Relaxed structures from a DFT study of these cases:
- an O vacancy with added OH near the interface of Si4O5N2 on Si(001)
- an O vacancy near the interface of Si4O5N2 on Si(001)

They can include metastable forms and reference structures, such as a clean host or a free molecule. Learned potentials proposed many of the starting structures, and made any amorphous part.

A periodic cell (H7N22O54Si154, net moment 1 μB), relaxed in HSE06:
237
Lattice="11.5491 0 0 0 11.5491 0 -0.5436 -0.5228 28.8671" pbc="T T T"
O 10.916 7.303 0.157
O 0.388 11.347 0.319
O 3.298 11.313 0.338
Si 10.296 11.418 0.511
Si 2.191 3.557 0.643
Si 9.297 3.836 0.594
O 5.145 6.026 0.613
Si 4.938 11.246 0.633
Si 4.568 7.534 0.68
Si 5.18 3.288 0.831
Si 9.477 7.448 1.001
Si 2.269 7.58 1.044
Si 1.84 11.346 1.131
Si 9.564 1.784 1.83
O 5.556 8.073 1.854
Si 1.791 5.512 2.035
Si 9.552 9.577 1.97
Si 5.477 1.457 2.137
Si 5.462 5.234 2.053
Si 1.838 1.828 2.231
Si 9.37 5.52 2.238
Si 5.53 9.662 2.299
Si 1.813 9.421 2.394
Si 7.579 1.717 3.268
Si 11.357 1.856 3.42
Si 7.383 5.603 3.43
Si 11.398 5.551 3.434
Si 7.615 9.651 3.397
Si 3.642 5.554 3.519
Si 11.334 9.452 3.525
Si 3.694 1.722 3.635
Si 3.685 9.564 3.75
Si 7.495 3.644 4.74
Si 7.494 7.609 4.712
Si 7.582 -0.067 4.824
Si 11.353 7.492 4.816
Si 11.364 11.445 4.789
Si 3.699 3.68 4.924
Si 11.377 3.698 4.868
Si 3.695 7.509 4.88
Si 3.64 11.448 5.059
Si 9.405 7.526 6.138
Si 9.478 -0.109 6.195
Si 1.746 3.679 6.242
Si 5.645 3.666 6.224
Si 9.412 3.694 6.168
Si 1.733 7.53 6.19
Si 5.638 7.553 6.19
Si 5.658 11.425 6.227
Si 1.666 11.432 6.259
Si 9.419 5.625 7.542
Si 1.71 9.471 7.536
Si 9.447 9.473 7.507
Si 1.724 1.777 7.618
Si 5.63 1.763 7.604
Si 9.457 1.787 7.575
Si 1.746 5.625 7.58
Si 5.649 5.624 7.555
Si 5.617 9.479 7.554
Si 3.68 1.752 8.927
Si 3.699 5.632 8.916
Si 11.354 5.631 8.924
Si 3.649 9.494 8.87
Si 7.543 9.483 8.905
Si 11.359 9.481 8.902
Si 7.545 1.751 8.951
Si 11.366 1.777 8.963
Si 7.535 5.627 8.951
Si -0.172 -0.167 10.31
Si 3.661 -0.172 10.284
Si 7.533 -0.174 10.321
Si -0.171 3.699 10.292
Si 3.686 3.68 10.262
Si 7.533 3.679 10.275
Si -0.17 7.585 10.271
Si 3.662 7.595 10.253
Si 7.537 7.58 10.28
Si 1.771 3.669 11.636
Si 5.607 3.678 11.619
Si 9.448 3.651 11.62
Si 9.469 7.605 11.629
Si 5.586 7.658 11.604
Si 1.764 -0.174 11.686
Si 5.572 -0.175 11.655
Si 9.465 -0.168 11.686
Si 1.751 7.558 11.654
Si 5.553 5.688 12.831
Si 9.502 5.622 12.851
Si 5.573 1.747 12.998
Si 1.743 1.76 13.045
Si 9.447 1.758 13.04
Si 1.763 5.595 12.973
Si 1.805 9.458 13.079
Si 5.615 9.514 13.113
Si 9.46 9.482 13.087
Si 7.527 5.787 14.029
Si -0.195 5.469 14.28
Si 3.715 5.663 14.296
Si -0.187 1.709 14.425
Si 7.487 1.73 14.363
Si 3.679 1.793 14.403
Si -0.136 9.409 14.418
Si 3.708 9.45 14.529
Si 7.557 9.627 14.512
Si 7.339 3.868 15.264
Si -0.079 7.379 15.608
Si 7.54 7.551 15.586
Si 3.645 3.775 15.706
Si -0.189 -0.23 15.799
Si 3.707 -0.099 15.803
Si -0.271 3.61 15.816
Si 3.751 7.455 15.864
Si 7.617 -0.001 16.038
Si 9.065 3.876 16.738
Si 5.633 4.442 16.776
Si 9.495 7.099 16.786
Si 1.764 6.704 16.889
Si 5.79 6.79 16.938
Si 1.727 0.175 17.035
H 1.714 1.675 17.018
Si 1.73 4.284 17.001
Si 5.562 -0.012 17.272
N 9.274 5.445 17.409
Si 9.672 -0.03 17.46
O 8.293 2.769 17.752
O 5.337 10.127 18.139
O 6.037 3.951 18.324
N 5.639 1.354 18.406
N 9.78 7.642 18.432
O 9.46 10.242 18.441
O 10.236 1.143 18.496
O 1.996 3.695 18.514
O 6.276 6.961 18.5
Si 6.895 2.598 18.582
Si 9.681 6.01 18.948
Si 1.815 -0.028 19.384
O 3.296 8.741 19.397
Si 9.375 8.958 19.424
O 11.091 5.406 19.453
Si 4.39 9.958 19.463
N 3.545 -0.076 19.573
Si 4.53 1.335 19.771
N 1.023 1.525 19.938
Si 7.129 7.062 19.876
Si 10.845 1.379 20
Si 1.922 3.058 20.005
N 7.783 8.665 19.994
O 7.405 2.299 20.078
N 8.47 5.926 20.127
N 1.153 10.085 20.166
O 1.32 7.104 20.511
Si 2.063 8.6 20.486
N 3.475 2.533 20.558
O 5.372 9.677 20.718
O 7.517 -0.318 20.813
Si 0.435 5.716 20.77
O 10.32 9.103 20.781
O 10.52 0.072 20.875
O 10.139 2.558 20.871
O 1.337 4.328 20.934
H 6.132 6.844 20.928
Si 6.963 9.729 21.036
Si 7.037 1.182 21.214
Si -0.192 10.297 21.217
N 5.358 1.171 21.319
Si 9.014 5.654 21.729
N 10.757 5.9 22.012
O 2.624 8.88 21.958
H 2.893 0.522 22.067
Si 3.871 1.612 22.054
O 8.645 4.167 22.242
Si 9.256 2.675 22.251
O 7.993 1.663 22.424
O 8.084 6.695 22.555
H 2.9 8.27 22.649
O 7.23 9.247 22.574
O 0.339 10.501 22.744
Si 7.199 7.806 23.308
O 5.618 7.389 23.39
O 10.176 2.399 23.546
O 3.958 2.037 23.628
H 1.237 4.732 23.742
Si 10.96 6.182 23.706
O 10.799 7.761 24.07
Si 0.972 10.932 24.193
N 0.859 5.481 24.307
O 2.491 -0.041 24.351
H 7.083 4.378 24.351
O 9.645 5.557 24.441
O 3.235 8.031 24.376
Si 4.727 7.476 24.736
O 0.073 0.592 24.768
Si 3.577 1.044 24.9
N 7.816 7.755 24.91
Si 10.458 1.681 24.965
N 0.886 9.487 25.113
N 7.123 4.952 25.18
Si 8.387 6.1 25.308
Si 10.907 8.767 25.342
O 4.893 0.254 25.424
O 4.617 6.002 25.415
O 9.786 9.92 25.452
O 9.176 0.921 25.601
Si 2.187 8.499 25.562
N 5.374 8.607 25.845
O 10.908 2.832 25.993
Si 1.343 5.549 25.967
Si 7.055 8.831 26.04
N 7.26 10.55 26.035
O 3.044 1.968 26.115
Si 5.76 5.127 26.195
O 1.799 7.077 26.23
Si 8.888 11.019 26.256
O 2.475 4.473 26.387
Si 5.91 -0.09 26.657
O 10.895 7.925 26.716
O 2.961 9.374 26.657
N 5.107 3.665 26.81
N 8.882 6.176 26.93
Si 3.406 3.293 27.009
N 0.004 5.265 27.013
Si 4.448 9.093 27.194
O 6.459 1.285 27.309
Si -0.417 3.635 27.365
O 6.316 6.016 27.443
Si 10.466 6.527 27.423
O 7.456 8.378 27.551
O 9.218 11.021 27.847
Si 6.074 2.738 27.945
Si 7.644 6.798 27.946
N 5.089 10.531 27.892
O 0.715 2.84 28.189
O 4.357 7.887 28.244
O 9.901 3.636 28.377
O 7.441 3.401 28.49
H 1.217 7.29 28.551
N 3.185 2.99 28.722

A periodic cell (H7N22O54Si154, charge -1), relaxed in HSE06:
237
Lattice="11.5491 0 0 0 11.5491 0 -0.5436 -0.5228 28.8671" pbc="T T T"
O 10.914 7.301 0.153
O 0.386 11.344 0.315
O 3.295 11.31 0.336
Si 10.294 11.416 0.51
Si 2.188 3.556 0.639
Si 9.296 3.833 0.59
O 5.142 6.024 0.61
Si 4.936 11.245 0.632
Si 4.566 7.532 0.676
Si 5.177 3.286 0.828
Si 9.476 7.446 0.999
Si 2.269 7.576 1.044
Si 1.838 11.344 1.13
Si 9.564 1.782 1.829
O 5.559 8.072 1.846
Si 1.791 5.509 2.035
Si 9.551 9.575 1.969
Si 5.476 1.456 2.134
Si 5.46 5.232 2.051
Si 1.837 1.826 2.228
Si 9.37 5.517 2.235
Si 5.53 9.66 2.297
Si 1.812 9.418 2.392
Si 7.578 1.713 3.267
Si 11.357 1.852 3.42
Si 11.397 5.547 3.435
Si 7.383 5.598 3.428
Si 7.614 9.646 3.398
Si 3.642 5.55 3.519
Si 11.334 9.447 3.524
Si 3.692 1.718 3.633
Si 3.685 9.559 3.748
Si 7.495 3.64 4.742
Si 7.494 7.604 4.713
Si 7.582 -0.071 4.825
Si 11.354 7.487 4.817
Si 11.365 11.44 4.788
Si 3.7 3.674 4.925
Si 11.377 3.693 4.869
Si 3.695 7.505 4.882
Si 3.64 11.442 5.057
Si 9.406 7.521 6.14
Si 1.746 3.673 6.244
Si 5.645 3.66 6.226
Si 9.413 3.688 6.171
Si 1.733 7.525 6.192
Si 5.638 7.548 6.192
Si 5.657 11.419 6.227
Si 9.48 11.434 6.195
Si 1.668 11.426 6.259
Si 9.42 5.619 7.545
Si 1.711 9.466 7.539
Si 9.449 9.468 7.51
Si 1.725 1.77 7.62
Si 5.63 1.754 7.606
Si 9.459 1.779 7.576
Si 1.747 5.62 7.583
Si 5.65 5.617 7.558
Si 5.618 9.475 7.557
Si 3.68 1.745 8.93
Si 3.7 5.627 8.921
Si 11.356 5.625 8.929
Si 3.65 9.488 8.876
Si 7.544 9.477 8.909
Si 11.36 9.476 8.907
Si 7.546 1.738 8.951
Si 11.367 1.77 8.967
Si 7.536 5.619 8.954
Si -0.169 -0.173 10.317
Si 3.661 -0.178 10.292
Si 7.535 -0.184 10.33
Si -0.168 3.691 10.296
Si 3.687 3.673 10.266
Si 7.535 3.665 10.272
Si -0.166 7.58 10.277
Si 3.663 7.59 10.259
Si 7.539 7.575 10.282
Si 9.447 3.644 11.619
Si 1.773 3.666 11.643
Si 5.613 3.669 11.616
Si 5.589 7.648 11.608
Si 9.47 7.598 11.631
Si 1.765 -0.184 11.697
Si 5.571 -0.185 11.666
Si 9.469 -0.178 11.696
Si 1.753 7.551 11.664
Si 9.507 5.613 12.849
Si 5.551 5.675 12.829
Si 5.569 1.743 13.003
Si 9.456 1.754 13.044
Si 1.766 5.587 12.984
Si 1.747 1.755 13.052
Si 1.805 9.451 13.094
Si 5.607 9.502 13.123
Si 9.472 9.469 13.099
Si 7.528 5.785 14.021
Si -0.2 5.48 14.282
Si 3.725 5.667 14.299
Si -0.181 1.718 14.437
Si 7.49 1.734 14.361
Si 3.68 1.802 14.418
Si -0.132 9.363 14.443
Si 7.558 9.612 14.51
Si 3.707 9.409 14.55
Si 7.342 3.871 15.264
Si 7.543 7.538 15.592
Si 3.622 3.791 15.719
Si 0.008 7.337 15.653
Si -0.18 -0.242 15.787
Si 3.711 -0.113 15.794
Si -0.24 3.63 15.822
Si 3.657 7.409 15.891
Si 7.62 -0.005 16.028
Si 9.084 3.878 16.722
Si 5.627 4.452 16.764
Si 9.529 7.101 16.76
Si 5.753 6.807 16.917
Si 1.733 0.175 17.026
H 1.722 1.674 17.014
Si 1.735 4.426 17.017
Si 1.736 6.861 17.208
Si 5.566 -0.011 17.267
Si 9.681 -0.029 17.447
N 9.281 5.445 17.398
O 8.301 2.773 17.742
O 5.354 10.14 18.157
O 6.043 3.961 18.315
N 5.644 1.363 18.396
N 9.768 7.645 18.421
O 9.461 10.251 18.437
O 10.238 1.144 18.489
O 1.99 3.697 18.496
O 6.266 6.972 18.484
Si 6.902 2.609 18.567
Si 9.675 6.016 18.934
Si 1.818 -0.025 19.37
O 3.324 8.749 19.428
Si 9.376 8.959 19.409
O 11.074 5.409 19.466
Si 4.401 9.973 19.476
N 3.548 -0.064 19.573
Si 4.531 1.349 19.755
N 1.027 1.528 19.932
Si 7.121 7.073 19.853
Si 10.851 1.381 19.99
Si 1.92 3.069 19.98
N 7.784 8.673 19.989
O 7.409 2.307 20.067
N 8.46 5.934 20.118
N 1.156 10.089 20.16
N 3.474 2.544 20.547
Si 2.062 8.599 20.476
O 1.316 7.108 20.584
O 5.381 9.703 20.738
O 7.529 -0.309 20.818
Si 0.433 5.719 20.77
O 10.318 9.107 20.773
O 10.524 0.077 20.871
O 10.141 2.558 20.866
O 1.332 4.328 20.932
H 6.134 6.861 20.918
Si 6.974 9.738 21.034
Si 7.037 1.192 21.202
Si -0.191 10.297 21.202
N 5.359 1.185 21.309
Si 9.008 5.655 21.713
Si 3.869 1.62 22.036
N 10.746 5.894 22.014
O 2.613 8.901 21.958
H 2.893 0.528 22.061
Si 9.254 2.677 22.238
O 8.641 4.168 22.236
O 7.987 1.672 22.419
O 8.084 6.683 22.565
H 2.897 8.265 22.618
O 7.244 9.248 22.574
O 0.328 10.5 22.739
Si 7.202 7.806 23.3
O 5.618 7.394 23.387
O 10.169 2.398 23.541
O 3.956 2.039 23.619
H 1.27 4.776 23.714
Si 10.952 6.179 23.699
O 10.788 7.759 24.069
Si 0.968 10.929 24.18
O 2.487 -0.041 24.347
H 7.082 4.383 24.345
N 0.853 5.482 24.305
O 3.233 8.029 24.378
O 9.649 5.553 24.454
Si 4.727 7.479 24.73
O 0.068 0.588 24.765
Si 3.574 1.046 24.886
N 7.812 7.755 24.908
Si 10.456 1.679 24.956
N 0.883 9.485 25.108
N 7.123 4.951 25.179
Si 8.385 6.102 25.305
Si 10.904 8.765 25.336
O 4.888 0.255 25.419
O 4.618 6.004 25.411
O 9.782 9.918 25.452
O 9.175 0.921 25.599
Si 2.183 8.498 25.558
N 5.371 8.609 25.843
O 10.908 2.827 25.988
Si 1.339 5.55 25.961
Si 7.053 8.831 26.036
N 7.257 10.551 26.033
O 3.044 1.97 26.106
Si 5.759 5.128 26.191
O 1.797 7.077 26.232
Si 8.886 11.02 26.253
O 2.473 4.475 26.384
Si 5.905 -0.09 26.65
O 10.892 7.926 26.713
O 2.957 9.373 26.654
N 5.104 3.667 26.806
N 8.877 6.178 26.929
Si 3.403 3.293 27.002
N 0 5.264 27.007
Si 4.444 9.093 27.191
O 6.454 1.285 27.305
Si -0.42 3.633 27.358
O 6.314 6.016 27.441
Si 10.463 6.527 27.417
O 7.451 8.379 27.549
O 9.215 11.02 27.845
Si 6.07 2.737 27.941
Si 7.641 6.799 27.945
N 5.085 10.531 27.888
O 0.711 2.841 28.186
O 4.352 7.885 28.239
O 9.896 3.632 28.368
O 7.437 3.398 28.488
H 1.217 7.283 28.55
N 3.182 2.988 28.716
